crystal; space group; system; theory; remark; migration barrier for O by vacancies in all three directions [eV]
Gd3Y13O24; P1; -; r2SCAN (on a learned potential's structures, which DFT didn't relax again where its forces were small, with any size correction from that potential's own relaxations); -; 1.13
FeIrO4; I4_1md; -; r2SCAN (on a learned potential's structures, which DFT didn't relax again where its forces were small, with any size correction from that potential's own relaxations); -; 1.04
CdGa2GeO6; R3; -; r2SCAN (on a learned potential's structures, which DFT didn't relax again where its forces were small, with any size correction from that potential's own relaxations); -; 1.12
Na3LaTa4O12F2; R-3m; -; r2SCAN (on a learned potential's structures, which DFT didn't relax again where its forces were small, with any size correction from that potential's own relaxations); -; 1.55
Zn2TiO4; P4322; -; r2SCAN+rVV10 (on a learned potential's structures, which DFT didn't relax again where its forces were small, with any size correction from that potential's own relaxations); -; 1.10
K2NiF4-type Sr2TiO4; -; -; r2SCAN+rVV10 (on a learned potential's structures, which DFT didn't relax again where its forces were small, with any size correction from that potential's own relaxations); -; 1.47
Li2HfWO6; R3; -; r2SCAN (on a learned potential's structures, which DFT didn't relax again where its forces were small, with any size correction from that potential's own relaxations); here with no correction for the supercell's size; 1.19
ZnIn2SnO6; R3; ion: O, by: vacancy, directions: 3; r2SCAN (on a learned potential's structures, which DFT didn't relax again where its forces were small, with any size correction from that potential's own relaxations); -; 1.12
perovskite LuGaO3; -; -; r2SCAN+U (on a learned potential's structures, which DFT didn't relax again where its forces were small, with any size correction from that potential's own relaxations); -; 0.78
alumotantite (AlTaO4); -; -; r2SCAN (on a learned potential's structures, which DFT didn't relax again where its forces were small, with any size correction from that potential's own relaxations); -; 2.01
Gd5Y3O12; I212121; -; r2SCAN (on a learned potential's structures, which DFT didn't relax again where its forces were small, with any size correction from that potential's own relaxations); here with no correction for the supercell's size; 0.92
K2Ti4O9; C2/m; -; r2SCAN+rVV10 (on a learned potential's structures, which DFT didn't relax again where its forces were small, with any size correction from that potential's own relaxations); -; 3.78
orthorhombic GdAlO3; -; ion: O, by: vacancy, directions: 3; r2SCAN (on a learned potential's structures, which DFT didn't relax again where its forces were small, with any size correction from that potential's own relaxations); here with no correction for the supercell's size; 0.62
CaTa2O6; Pnma; -; r2SCAN (on a learned potential's structures, which DFT didn't relax again where its forces were small, with any size correction from that potential's own relaxations); here with no correction for the supercell's size; 1.33
PbZnIn2O6; R3; -; r2SCAN (on a learned potential's structures, which DFT didn't relax again where its forces were small, with any size correction from that potential's own relaxations); -; 0.85
Ca2Sc2O5; C2/m; -; r2SCAN (on a learned potential's structures, which DFT didn't relax again where its forces were small, with any size correction from that potential's own relaxations); -; 2.43
CuTiO3; P-1; -; r2SCAN+U (on a learned potential's structures, which DFT didn't relax again where its forces were small, with any size correction from that potential's own relaxations); here with no correction for the supercell's size; 1.32
Sr4Ni3O9; P321; -; r2SCAN+U (on a learned potential's structures, which DFT didn't relax again where its forces were small, with any size correction from that potential's own relaxations); here with no correction for the supercell's size; 1.78
anatase (TiO2); -; ion: O, by: vacancy, directions: 3; r2SCAN (on a learned potential's structures, which DFT didn't relax again where its forces were small, with any size correction from that potential's own relaxations); -; 1.38
GGG (Gd3Ga5O12); -; -; r2SCAN (on a learned potential's structures, which DFT didn't relax again where its forces were small, with any size correction from that potential's own relaxations); here with no correction for the supercell's size; 0.63
Ba3Ta6Si4O26; P-62m; -; r2SCAN (on a learned potential's structures, which DFT didn't relax again where its forces were small, with any size correction from that potential's own relaxations); here with no correction for the supercell's size; 2.90
ZnIn2GeO6; R3; -; r2SCAN (on a learned potential's structures, which DFT didn't relax again where its forces were small, with any size correction from that potential's own relaxations); -; 1.20
Ba2Y2O5; C2/m; -; r2SCAN (on a learned potential's structures, which DFT didn't relax again where its forces were small, with any size correction from that potential's own relaxations); -; 1.37
ZnWO4; P2/c; -; r2SCAN (on a learned potential's structures, which DFT didn't relax again where its forces were small, with any size correction from that potential's own relaxations); -; 2.18